With r²SCAN+rVV10, we obtain for CrN (100) covered by Ar (100) an interfacial work of separation of 0.186 J m-2, a shortest nearest-neighbor distance across the interface of 3.17 Å and an interface dipole potential step ΔV of -0.446 eV.